r²SCAN predicts that the (100) facet of CuPSe [Pnma, no. 62] has a work function φ of 4.56 eV.

r²SCAN predicts that the (100) facet of SnPd2Dy [Fm-3m, no. 225] has a work function φ of 4.05 eV.